Simulation summary

| Crystal | Case | Theory | Remark | Result |
|---|---|---|---|---|
| a-GaZnO (Ga:Zn = 1:2) | Zn atom (bonded to 5 O; 3.26 Å from the defect) at interstitial H (charge -1; as H on metal; nearest metals Zn at 1.6 Å, Zn at 1.8 Å, Ga at 2.8 Å, Ga at 2.9 Å and Ga at 3.1 Å) | r2SCAN | not checked against measurements; a learned potential made the glass; usually not the lowest form at this charge; without the cell's charged background, about 0.2 eV higher per unit of positive charge; with the core hole its sign may differ | initial-state zinc 1s core-electron binding energy minus its mean value in the film without defects -0.05 eV; initial-state Zn 1s core-level binding energy shift relative to the same atom in the defect-free structure -0.05 eV |
| TiF4 on the bare (001) surface of TiSi2 in the C54 structure | coverage 0.64 per nm², intact | r2SCAN+rVV10 | not checked against measurements; the thin slab distorts; the surface is metastable, as it has a lower form | ΔE_ads (negative means binding) -2.75 eV |